## monoclinic IGZO in No. 10, vacant In site, Ga and Zn ordered in rows, charge -1, spin 1, on the In site with 6 O at a mean 2.19 Å, about C2h symmetry, nucleus: In with 6 O at 2.15 to 2.21 Å, 3.82 Å from the atom with the most spin, mean of 2 alike
HSE06 results
remark: this charge is never the stable one; the isotropic part lacks core polarization
indium-115 isotropic HFC constant: -1.17 MHz
¹¹⁵In dipolar hyperfine coupling T (A∥ = A_iso + 2T): 0.20 MHz

## cubic indium oxide, vacant O site next to a C-on-O substitution, charge +1, spin 1/2, about C1 symmetry, nucleus: In with 1 C at 2.11 Å and 4 O at 2.11 to 2.26 Å, 2.11 Å from the atom with the most spin
PBEsol on HSE06 geometries results
remark: this charge is never the stable one; the isotropic part lacks core polarization
indium-115 isotropic HFC constant: -292 MHz
¹¹⁵In dipolar hyperfine coupling T (A∥ = A_iso + 2T): 3.64 MHz